Calculated properties

When the zinc iron chromium oxide ZnFeCr4O8 [F222] is calculated with r2SCAN+U (remark: the magnetic order is undecided), the magnetic moment per atom is 0.00 μB per atom.
When the (010) surface of PtAl3 [Cmcm] is calculated with r2SCAN, the E_surf is 1.20 J/m^2.
When RbCu15ZnBe7Ge8Te32 [P1] is calculated with HSEsol, the enthalpy of formation is -0.24 eV per atom.
When the (110) surface of Ti4Os5Ge [P4/m] is calculated with r2SCAN, the E_surf is 3.00 J/m^2.
We ran r2SCAN+U+rVV10 on a (103)-oriented T′-phase CuLa2O4 surface and found that its IP is 5.50 eV.
When PtIn intermetallic [P213] is calculated with r2SCAN, the rigidity modulus is 34 GPa and the Young's modulus E is 94 GPa.
When the cadmium aluminum telluride Cd2Al6Te11 [P1] is calculated with r2SCAN+rVV10, the calculated bandgap is 2.02 eV.
When the strontium tin arsenide SrSnAs [P4/nmm] is calculated with r2SCAN+rVV10, the calculated bandgap is 0.00 eV.